Computed values

NaCuF3 (Pnma), (001) surface, 5.4 Å film | hybrid DFT (HSE06) | mean distance to the nearest neighbour: 1.958 Å | distance between the film's outermost nuclei: 4.140 Å | shortest distance between two atoms: 1.845 Å
ZrNbSn2S8 (Pm) | HSE03 | density of states within about 0.4 eV of the Fermi level: 0.192 states/eV per atom